According to RPBE on r²SCAN+rVV10 geometries, single cadmium adatom on suspended monolayer HfS2 (1T polytype) without defects (remark: not checked against measurements; may not be converged) has a barrier to pass through the sheet from where it lands of 5.01 eV.
According to r²SCAN+rVV10, 1T-PtS2 monolayer, free-standing, with one top-side S point vacancy and one Ca atom (remark: not checked against measurements; assumes that the spin changes freely) has a barrier to pass through the sheet from where it lands (from above) of 2.52 eV and a barrier to pass through the sheet from where it lands (from below) of 2.65 eV.
According to RPBE on r²SCAN+rVV10 geometries, single Re atom on freestanding 1H-MoTe2 monolayer with an Te divacancy formed by removing the top and bottom Te atoms of one column (remark: not checked against measurements; the path didn't fully converge; may not be converged; leaving the opening costs more) has a barrier to pass through the sheet from where it lands of 0.42 eV.
At the r²SCAN+rVV10 level, one F atom on free-standing graphene with a divacancy whose 4 rim atoms each carry one H (remark: r2SCAN+rVV10 missed the one such barrier measured; the highest hop lies on one face, not in the crossing) shows a barrier to pass through the sheet from where it lands of 1.91 eV, an energy relative to the free atom (at the transition state for passing through) of -0.64 eV, an energy relative to ½ F2 (at the transition state for passing through) of 0.20 eV and an energy relative to an adatom on the pristine sheet (at the transition state for passing through) of 0.87 eV.